Calculations on niobium replacing silicon in 4H-CSi (4H polytype, charge -1, spin 1, on the quasi-cubic site of Si, about C3v symmetry, nucleus: C with 4 Si at 1.88 Å, 4.24 Å from the atom with the most spin, mean of 6 alike) with PBEsol on HSE06 geometries yield a ¹³C isotropic hyperfine parameter a<sub>iso</sub> of 7.48 MHz, a ¹³C anisotropic hyperfine parameter b (A∥ = a + 2b) of 0.45 MHz and a spin density integrated over the atom's Voronoi cell of 0.011 electrons.
Calculations on Tc on C's site in C (space group Fd-3m) (charge 0, spin 1/2, about D2d symmetry, nucleus: C with 3 C at 1.50 to 1.51 Å and 1 Tc at 1.83 Å, 1.83 Å from the atom with the most spin, mean of 4 alike) with HSE yield a ¹³C isotropic hyperfine parameter a<sub>iso</sub> of -15.2 MHz, a ¹³C anisotropic hyperfine parameter b (A∥ = a + 2b) of 0.68 MHz, a spin density integrated over the atom's Voronoi cell of 0.010 electrons, an atomic s spin population ρ<sub>s</sub> (PAW sphere) of -0.002 electrons and a net p-electron spin within the atom's projector augmented-wave sphere of -0.013 electrons.
With DD-PBE0 on HSE06 geometries, we obtain for a lanthanum–carbon defect pair (La<sub>Al</sub>–C<sub>Al</sub>) in α-Al<sub>2</sub>O<sub>3</sub> (charge -2, spin 1/2, about C1 symmetry, nucleus: C with 2 O at 1.41 to 1.43 Å, 1 Al at 2.11 Å and 1 La at 2.78 Å, part of the defect and with the most spin) a ¹³C isotropic hyperfine parameter a<sub>iso</sub> of 257 MHz, a ¹³C anisotropic hyperfine parameter b (A∥ = a + 2b) of 85.0 MHz and a spin density integrated over the atom's Voronoi cell of 0.734 electrons.